With r²SCAN+U, we obtain for NiAlCrO4 (space group Imma, No. 74) a maximum on-site magnetic moment of 2.44 μB, a magnetization of 0.00 T and a min(E_non-FM) − EFM of -16 meV per magnetic atom.

With r²SCAN+rVV10, we obtain for Cs5Rb3Eu4Cl16 (space group Pmc2_1, No. 26) (remark: the magnetic order is undecided) a maximum on-site magnetic moment of 6.84 μB and a magnetization of 0.32 T.

With r²SCAN+rVV10, we obtain for Rb9Mn2Se4Cl5 (space group I4/mmm) a maximum on-site magnetic moment of 4.22 μB, a magnetization of 0.00 T and a min(E_non-FM) − EFM of -135 meV per magnetic atom.

Calculations on Cs3NiO2(CO3) (space group P-1) with r²SCAN+U (remark: the magnetic order is undecided) yield a maximum on-site magnetic moment of 0.84 μB, a magnetization of 0.05 T and a min(E_non-FM) − EFM of 0.0 meV per magnetic atom.

With DFT-r2SCAN, we obtain for iron monoselenide (space group P4/nmm, No. 129) a maximum on-site magnetic moment of 3.07 μB, a magnetization of 0.00 T and a min(E_non-FM) − EFM of -336 meV per magnetic atom.

With DFT-PBEsol, we obtain for Li3CuSbO5 (space group P-1, No. 2) a maximum on-site magnetic moment of 0.59 μB, a magnetization of 0.00 T and a min(E_non-FM) − EFM of -5 meV per magnetic atom.

Calculations on Sr3Mn2As2F4 (space group R-3m, No. 166) with DFT-r2SCAN yield a maximum on-site magnetic moment of 4.05 μB, a magnetization of 0.00 T and a min(E_non-FM) − EFM of -321.9 meV per magnetic atom.

Calculations on LiCrTcO4 (space group Cmc2_1, No. 36) with r²SCAN+U yield a maximum on-site magnetic moment of 2.45 μB and a min(E_non-FM) − EFM of -108 meV per magnetic atom.

Calculations on VFeCoBe (space group P4_2/mmc, No. 131) with DFT-r2SCAN (remark: the magnetic order is undecided) yield a maximum on-site magnetic moment of 0.50 μB, a magnetization of 0.00 T, an abs((N_↑ − N_↓)/(N_↑ + N_↓)) at EF of 0.0 % and a min(E_non-FM) − EFM of -1.5 meV per magnetic atom.

With DFT-r2SCAN, we obtain for LiMnF4 (space group I4_1md, No. 109) a maximum on-site magnetic moment of 3.25 μB, a magnetization of 0.70 T and a min(E_non-FM) − EFM of 4 meV per magnetic atom.

With DFT-r2SCAN, we obtain for Gd2LuScS6 (space group P2_1/c, No. 14) (remark: the magnetic order is undecided) a maximum on-site magnetic moment of 6.98 μB, a magnetization of 0.00 T and a min(E_non-FM) − EFM of 0.0 meV per magnetic atom.

Calculations on Fe3VO6 (space group Pna2_1, No. 33) with r²SCAN+U+rVV10 (remark: the magnetic order is undecided) yield a maximum on-site magnetic moment of 3.87 μB, a magnetization of 0.33 T and a min(E_non-FM) − EFM of -197 meV per magnetic atom.